Within CCSD(T)//PBE0-D3(BJ), the gas-phase reaction SnH3(iPr) → SnH2 + C3H8 (remark: not checked against measurements) is found to have an activation enthalpy at 298 K (one step) of 203.8 kJ/mol.
Within PBE0-D3(BJ), the gas-phase reaction Mn(MeCp)(CO)3 + H2O → Mn(OH)(CO)3 + MeCpH (remark: not checked against measurements; the saddle lies below the separated products; the barrier from the reactants' complex may be much higher) is found to have an activation enthalpy at 298 K (one step, from separated reactants) of 186.4 kJ/mol and an activation entropy at 298 K and 1 bar (one step, from separated reactants) of -139 J/(mol K).
Within ωB97M-V//ωB97X-D3(BJ) (ωB97X-V for some structures), the gas-phase reaction MoOF4 + cyclo[CH2SiH2CH2SiH2] → MoO(CH2SiH2CH2SiH2F)F3 (second reactant: a molecular model of a carbosilane ring of two Si; surface modeled: a low-k organosilicate) (remark: not checked against measurements) is found to have an activation enthalpy at 298 K (from separated reactants, singlet path) of 83.5 kJ/mol.
the gas-phase reaction MoOCl4 + Si(OH)(CH3)(OSiH3)2 → Mo(OSi(CH3)(OSiH3)2)(OH)Cl4 (second reactant: a molecular model of a silanol beside a methyl; surface modeled: a low-k organosilicate) was studied in r2SCAN-D4//ωB97X-D3(BJ) (ωB97X-V for some structures) (remark: not checked against measurements), where its activation enthalpy at 298 K (from separated reactants, singlet path) equals 64.0 kJ/mol.
the gas-phase reaction TeH(NiPr2) → Te + HNiPr2 was studied in ωB97M(2)//PBE0-D3(BJ) (remark: not checked against measurements; the products need a change of spin), where its activation enthalpy at 298 K (one step) equals 131.7 kJ/mol.
Within ωB97M-V//PBE0-D3(BJ), the gas-phase reaction VMe4 + NH3 → VMe3(NH2) + CH4 (remark: not checked against measurements; the barrier from the reactants' complex may be much higher) is found to have an activation enthalpy at 298 K (one step, from separated reactants) of 72.9 kJ/mol, a Gibbs energy of activation at 298 K and 1 bar (one step, from separated reactants) of 119 kJ/mol, a Gibbs energy of activation at 500 K and 1 bar (one step, from separated reactants) of 150 kJ/mol and a Gibbs energy of activation at 700 K and 1 bar (one step, from separated reactants) of 182 kJ/mol.
the gas-phase reaction HfCp(NMe2)3 + NH3 → HfCp(NH2)(NMe2)2 + HNMe2 was studied in r2SCAN-D4//PBE0-D3(BJ) (remark: not checked against measurements; the barrier from the reactants' complex may be much higher), where its activation enthalpy at 298 K (one step, from separated reactants) equals 23.7 kJ/mol.
Within CCSD(T)//ωB97M-V, the gas-phase reaction Zr(MeCp)2Me(OMe) + NH3 → Zr(MeCp)2Me(NH2) + MeOH (remark: not checked against measurements; the saddle lies below the separated products; the barrier from the reactants' complex may be much higher) is found to have an activation enthalpy at 298 K (one step, from separated reactants) of 60.5 kJ/mol.
Within PBE0-D3(BJ), the gas-phase reaction Ge2H6 + HF → GeH2(GeH3)F + H2 (remark: not checked against measurements; the barrier from the reactants' complex may be much higher) is found to have an activation enthalpy at 298 K (one step, from separated reactants) of 150.0 kJ/mol and an activation entropy at 298 K and 1 bar (one step, from separated reactants) of -115 J/(mol K).
Within PBE0-D3(BJ)//ωB97X-D3(BJ), the gas-phase reaction Al(CH3)3 + Si(OCH3)(OSiH3)3 → Al(CH3O)(CH3)2 + Si(CH3)(OSiH3)3 (second reactant: a molecular model of a methoxy group; surface modeled: silica) (remark: not checked against measurements) is found to have an activation enthalpy at 298 K (from separated reactants, singlet path) of 9.2 kJ/mol.
Within ωB97M-V//ωB97X-D3(BJ), the gas-phase abstraction Pt(MeCp)(CH3)3 + CH3 → Pt(cyclo[C(CH2)CHCHCHCH])(CH3)3 + CH4 (remark: this method missed its lab check on activation energies) is found to have an activation enthalpy at 298 K (from separated reactants, doublet path) of 42.7 kJ/mol.
Within optB88-vdW//PBE0-D3(BJ), the gas-phase reaction Al(N(CH3)2)Br2 → AlHBr2 + CH3NCH2 (remark: the same calculation in ωB97M-V missed its lab check on main-group barriers; the saddle lies below the separated products) is found to have an activation enthalpy at 298 K (one step) of 144.6 kJ/mol.
the gas-phase reaction ZrMe4 + NH3 → ZrMe3(NH2) + CH4 was studied in ωB97M(2)//PBE0-D3(BJ) (remark: not checked against measurements; the barrier from the reactants' complex may be much higher), where its activation enthalpy at 298 K (one step, from separated reactants) equals 30.9 kJ/mol.
Within PBE0-D3(BJ)//ωB97M-V, the gas-phase reaction PH2Cl → PH + HCl (remark: not checked against measurements; the products need a change of spin) is found to have an activation enthalpy at 298 K (one step) of 286.8 kJ/mol.
Within PW6B95-D3(BJ)//ωB97X-D3(BJ), the gas-phase oxidative addition of H₂O to RhCl(CO) to form RhH(OH)Cl(CO) (remark: the same calculation in ωB97M-V missed its lab check on activation energies) is found to have an activation enthalpy at 298 K (from separated reactants, singlet path) of 49.0 kJ/mol.
the gas-phase reaction Fe(Me-amd)3 + H2O → Fe(OH)(Me-amd)2 + HMe-amd (Me-amd: N,N'-dimethylacetamidinato) was studied in ωB97M-V//PBE0-D3(BJ) (remark: not checked against measurements; the saddle lies below the separated products; a ground state's spin is unsure; the barrier from the reactants' complex may be much higher), where its activation enthalpy at 298 K (one step, from separated reactants) equals 7.8 kJ/mol, its Gibbs energy of activation at 298 K and 1 bar (one step, from separated reactants) equals 61 kJ/mol, its Gibbs energy of activation at 500 K and 1 bar (one step, from separated reactants) equals 97 kJ/mol and its Gibbs energy of activation at 700 K and 1 bar (one step, from separated reactants) equals 133 kJ/mol.
the gas-phase reaction SiH2(NMe2)2 + HF → SiHF(NMe2)2 + H2 was studied in ωB97M-V//PBE0-D3(BJ) (remark: not checked against measurements; the barrier from the reactants' complex may be much higher), where its activation enthalpy at 298 K (one step, from separated reactants) equals 95.5 kJ/mol, its Gibbs energy of activation at 298 K and 1 bar (one step, from separated reactants) equals 140 kJ/mol, its Gibbs energy of activation at 500 K and 1 bar (one step, from separated reactants) equals 172 kJ/mol and its Gibbs energy of activation at 700 K and 1 bar (one step, from separated reactants) equals 204 kJ/mol.
Within CCSD(T)//PBE0-D3(BJ), the gas-phase reaction cyclo[CH2CH2CH2CH2CH2CH2CHCH] → cyclo[CH2CH2CH2CH2CHCHCHCH] + H2 (remark: the same calculation in ωB97M-V missed its lab check on main-group barriers) is found to have an activation enthalpy at 298 K (one step) of 272.4 kJ/mol.
Within PBE0-D3(BJ), the gas-phase reaction AsH2(tBu) + HF → AsH2F + isobutane (remark: not checked against measurements; the barrier from the reactants' complex may be much higher) is found to have an activation enthalpy at 298 K (one step, from separated reactants) of 216.5 kJ/mol and an activation entropy at 298 K and 1 bar (one step, from separated reactants) of -135 J/(mol K).
the gas-phase reaction Hf(CH3O)3Cp + Si(NH2)4 → Hf(NHSi(NH2)3)(CH3O)3 + CpH (second reactant: a molecular model of an amino group; surface modeled: silicon nitride) was studied in ωB97M-V//ωB97X-D3(BJ) (remark: not checked against measurements; another of the model's groups binds in the highest saddle, which may lie too low), where its activation enthalpy at 298 K (from separated reactants, singlet path) equals 54.3 kJ/mol.
Within PBE0-D3(BJ), the gas-phase reaction Y(Me-amd)3 + H2O → Y(OH)(Me-amd)2 + HMe-amd (Me-amd: N,N'-dimethylacetamidinato) (remark: not checked against measurements; the saddle lies below the separated products; the reactants first form a complex; the barrier from the reactants' complex may be much higher) is found to have an activation enthalpy at 298 K (one step, from separated reactants) of -60.9 kJ/mol and an activation entropy at 298 K and 1 bar (one step, from separated reactants) of -168 J/(mol K).
the gas-phase reaction WCp2H2 + H2O → WCp2H(OH) + H2 was studied in CCSD(T)//PBE0-D3(BJ) (remark: not checked against measurements; the barrier from the reactants' complex may be much higher), where its activation enthalpy at 298 K (one step, from separated reactants) equals 205.8 kJ/mol.
the homogeneous gas reaction TiCl₄ + SiCl₃ → TiCl₃ + SiCl₄ (abstraction route) was studied in CCSD(T)//ωB97X-D3(BJ) (remark: the same calculation in ωB97M-V missed its lab check on activation energies; its basis overbinds saddles with such heavy atoms, so the barrier is probably too low), where its activation enthalpy at 298 K (from separated reactants, doublet path) equals 4.3 kJ/mol.
the gas-phase reaction SiI3N(CH3)2 → CH3NCH2 + SiHI3 was studied in r2SCAN+rVV10//PBE0-D3(BJ) (remark: the same calculation in ωB97M-V missed its lab check on main-group barriers), where its activation enthalpy at 298 K (one step) equals 276.0 kJ/mol.
the gas-phase reaction Ru(Me-amd)2 + H2O → Ru(OH)(Me-amd) + HMe-amd (Me-amd: N,N'-dimethylacetamidinato) was studied in r2SCAN-D4//PBE0-D3(BJ) (remark: not checked against measurements; the saddle lies below the separated products; the barrier from the reactants' complex may be much higher), where its activation enthalpy at 298 K (one step, from separated reactants) equals 10.1 kJ/mol.
the gas-phase oxidative addition Pt(CH3)2 + CH3OH → PtH(CH3O)(CH3)2 was studied in CCSD(T)//ωB97X-D3(BJ) (remark: the same calculation in ωB97M-V missed its lab check on activation energies; its basis overbinds saddles with such heavy atoms, so the barrier is probably too low), where its activation enthalpy at 298 K (from separated reactants, singlet path) equals 60.0 kJ/mol.
Within ωB97M(2)//PBE0-D3(BJ), the gas-phase reaction AlCl2(NMe2) → AlHCl2 + MeN=CH2 (remark: not checked against measurements; the saddle lies below the separated products) is found to have an activation enthalpy at 298 K (one step) of 168.8 kJ/mol.
the gas-phase reaction Ta(NEt2)5 + NH3 → Ta(NH2)(NEt2)4 + HNEt2 was studied in ωB97M(2)//PBE0-D3(BJ) (remark: not checked against measurements; the barrier from the reactants' complex may be much higher), where its activation enthalpy at 298 K (one step, from separated reactants) equals 31.7 kJ/mol.
Within ωB97M(2)//PBE0-D3(BJ), the gas-phase reaction Sn(NEt2)4 → Sn(NHEt)(NEt2)3 + C2H4 (remark: not checked against measurements) is found to have an activation enthalpy at 298 K (one step) of 262.2 kJ/mol.
Within r2SCAN-D4//ωB97X-D3(BJ), the gas-phase reaction Al(CH3CH(CH3)O)(CH3)2 + Si(OH)(CH3)(OSiH3)2 → Al(OSi(CH3)(OSiH3)2)(CH3CH(CH3)O)(CH3) + CH4 (second reactant: a molecular model of a silanol beside a methyl; surface modeled: a low-k organosilicate) (remark: not checked against measurements) is found to have an activation enthalpy at 298 K (from separated reactants, singlet path) of -56.2 kJ/mol.
Within PBE0-D3(BJ), the gas-phase reaction Hf(OMe)3(OiPr) → Hf(OH)(OMe)3 + propene (remark: not checked against measurements) is found to have an activation enthalpy at 298 K (one step) of 260.7 kJ/mol and an activation entropy at 298 K and 1 bar (one step) of 3 J/(mol K).
the gas-phase reaction Ti(NEtMe)(OMe)3 → TiH(OMe)3 + MeN=CHMe was studied in r2SCAN-D4//PBE0-D3(BJ) (remark: not checked against measurements; the saddle lies below the separated products), where its activation enthalpy at 298 K (one step) equals 172.8 kJ/mol.